At the DFT-r2SCAN level, C-vacancy-assisted migration of C-site O in rocksalt tantalum carbide in No. 225 (path: the lowest for long-range travel) (remark: not checked against measurements) shows a lowest principal value of the saddle's elastic dipole less the ground state's orientation average (positive if it expands the crystal) of 2.6 eV, a middle principal value of the saddle's elastic dipole less the ground state's orientation average (positive if it expands the crystal) of 12.3 eV and a highest principal value of the saddle's elastic dipole less the ground state's orientation average (positive if it expands the crystal) of 21.3 eV. According to transition-state theory on r2SCAN+rVV10 (no better than guessing on published processes), the initial uptake of HfCl4 after the inhibitor (dimethylamino)trimethylsilane (100 Pa; a full layer wherever it stays) on bare Cu(111) vs. a-HfO2 (6.7 OH/nm²) (precursor pressure of 10 Pa) (remark: this method missed its lab check on sticking probabilities; first steps on ideal surfaces, not a film's selectivity; one patch of a glass that a learned potential made; the limits are for a further step that takes 1 s or no time; this approach missed its lab check on selectivity; uptake on HfO2 may be too high) has a lower limit of log10 of the uptake rate on Cu(111) over that on HfO2 (150 °C) of -3.0, a lower limit of log10 of the uptake rate on Cu(111) over that on HfO2 (250 °C) of -5.5, a upper limit of log10 of the uptake rate on Cu(111) over that on HfO2 (150 °C) of 1.3 and a upper limit of log10 of the uptake rate on Cu(111) over that on HfO2 (250 °C) of 3.0. According to HSE06 on r2SCAN geometries, an O atom (bonded to 1 In, 1 Ga and 1 Zn; 2.65 Å from the defect) at an O vacancy (charge 0; the missing O was bonded to 1 In, 1 Ga and 1 Zn; nearest metals In at 1.6 Å, Ga at 1.7 Å, Zn at 1.8 Å, In at 3.7 Å and Zn at 4.0 Å) in amorphous InGaZnO4 of low density (4.75 g/cm³) (remark: such values missed their lab check; a learned potential made the glass) has a quadrupole coupling C_Q of ¹⁷O of 5.65 MHz. According to G0W0 from r2SCAN + r2SCAN relaxation energies, Ge on the Ba site (GeBa) in tetragonal barium titanate in No. 99 (remark: the perfect host is probably unstable at 0 K; a charge may not be stable; the host's gap is unsure; not converged with the cell's size; not checked against measurements) has a transition level above valence band (+2/+1) of 1.40 eV and a transition level above valence band (+1/0) of 1.48 eV. At the DFT-PBEsol level, Ir in Fm-3m (in uniaxial strain normal to (100), lateral lattice held) (remark: not checked against measurements; in r2SCAN an instability sets in before the peak) shows an ideal strength in uniaxial strain (first peak of the true stress) of 60.7 GPa and an engineering tensile strain at the peak stress of 24 %. At the RPBE//r2SCAN+rVV10 level, the reaction 1/2 H2(g) → H(surface) on initially bare NiSi(010) surface (Pnma, shortest axis b) at an adsorbed H coverage of 21.3 nm⁻² (lateral cell area of 1.13 nm²) (remark: not checked against measurements; a rebuilt layer, which a real surface needn't reach; the starting surface has a lower form) shows a mean reaction energy (from zero up to this coverage) of -0.03 eV and a mean reaction energy (from 14.2 per nm² up to this coverage) of 0.15 eV. At the DFT-r2SCAN level, an H atom (neighbours Zn at 1.64 Å (which has 3 O), In at 1.93 Å (5 O); nearest O at 2.63 and 2.75 Å) at interstitial H (charge -1; as H on metal; nearest metals Zn at 1.6 Å, In at 1.9 Å, In at 3.0 Å, Zn at 3.3 Å and Zn at 3.3 Å) in amorphous phase of In-Ga-Zn-O with 2:2:1 cation stoichiometry (remark: such values missed their lab check, which had only other elements; a learned potential made the glass; usually not the lowest form at this charge; includes a lasting rearrangement of the glass) shows a quadrupole coupling C_Q of ²H of 0.056 MHz and a field-gradient asymmetry η of 0.42. At the r2SCAN+rVV10 level, the reaction Si-N + HF → Si-F + H-N of one molecule with one Si-N bond in amorphous SiOCN with 11% H (modelled as Si40O40N18C10H14) (at one 1.73 Å bond picked for a low transition state, with the attacked Si bonded to 3 O and 1 N, and the leaving N to 1 H and 2 Si at angles of 116° and 116° to the bond, at the transition state) (remark: the glass is a bond-switching model; the highest of 2 saddles) shows a Bader charge of the attacked Si of 3.22 e, a Bader charge of the leaving N of -1.79 e, a Bader charge of the molecule's F of -0.84 e and a Bader charge of the transferred H of 0.55 e. At the one-shot HSE06 on r2SCAN+rVV10 orbitals and geometries level, a vacuum-separated Hf0.5Zr0.5O2 (110) slab containing 6 cation planes and constructed from the tetragonal structure (space group P42/nmc) (indexed on a 3.6 × 3.6 × 5.2 Å cell, Hf and Zr in alternate planes, in-plane lattice relaxed, with areas as cut, bare) (remark: not checked against measurements; the k-mesh can miss a band edge) shows an electron affinity (from the bulk band edge, mean of both faces) of 2.95 eV. At the HSE06+rVV10 on r2SCAN+rVV10 geometries level, single-atom Y on a free-standing graphene monolayer with a C divacancy (remark: the same calculation in r2SCAN+rVV10 missed its lab check) shows a binding energy (at its deepest site, against the free atom, positive if bound) of 5.82 eV, an energy relative to the free atom (at the transition state for passing through) of -3.39 eV, an energy relative to an adatom on the pristine sheet (at its deepest site) of -4.13 eV and an energy relative to an adatom on the pristine sheet (at the transition state for passing through) of -1.70 eV. According to DFT-PBEsol, CdSnO3 perovskite (SG Pnma, σ_ij = 0, pseudocubic a ≤ b ≤ c) (remark: the same calculation in r2SCAN+rVV10 missed its lab check) has a soft-mode frequency along a of 84 cm-1, a soft-mode frequency along b of 84 cm-1 and a soft-mode frequency along c of 38 cm-1. According to r2SCAN+rVV10, polar orthorhombic Pca2₁ HfO2 with a proton bound to O at the 180° domain wall on (100) (tetragonal mode in phase across the wall, in-register polar layers, +1 charge state, defect position (0.25, 0.75, 0.25) in nonpolar parent cell units, O site of coordination number 3, one defect every 51 Å² of wall) (remark: not checked against measurements; the fixed cell favours places midway through a step; uncorrected for its images' field, which can attract the wall) has a binding energy to the wall (positive if they attract) of 0.007 eV. At the r2SCAN+rVV10//rev-vdW-DF2 level, the reaction Mo(C6H6)* + O* → Mo* + cyclo[CH(O)CHCHCHCHCH]* on Mo(321) (remark: this method puts whole depositions too far uphill) shows a reaction energy (each species adsorbed separately) of 1.82 eV. At the HSE06-D3(BJ)//r2SCAN+rVV10 level, the etch step *TiCl + HCl(g) → *TiCl-Cl + H (on 1 O) (HCl splitting its H-Cl bond; once the site has reacted with 1 HCl) on bare anatase TiO2(101) surface (lateral cell area of 1.16 nm²) (remark: not checked against measurements; a higher saddle may lie on the way; the saddle covers only a later part of the step) shows an activation barrier (from the adsorbed state) of 0.18 eV and a transition-state energy (relative to the separated reactants) of -0.55 eV. At the r2SCAN on r2SCAN+rVV10 geometries level, a C atom (bonded to H, O and 2 C; one of 3 alike) of intact adsorbed Al(OiPr)3 on α-cristobalite SiO2(101) surface with 4.9 single silanol groups per nm² (areal coverage of 0.61 per square nanometer) shows a Bader charge of C (ground state) of 0.62 e, a Bader charge of C (with the core hole, counting its charge) of -0.53 e, an adsorbate's gain of Bader electrons with the core hole (which overstates the charge transfer) of 0.05 and a range of the initial-state C 1s shifts over the like atoms (highest less lowest) of 0.20 eV. At the ωB97M-V//r2SCAN+rVV10 level, an inhibitor layer of bis(dimethylamino)dimethylsilane (bound by SiMe2(NMe2)2 + H* → SiC4H12N* + C2H7N) on hydroxylated monoclinic ZrO2(-111), with 4.5 bridging OH per nm² (1.33 nm² cell) (remark: r2SCAN+rVV10 missed its lab check on layers' densities and losses) shows a saturation coverage (until sites run out or further molecules gain over 0.5 eV less than the first) of 2.3 molecules per nm².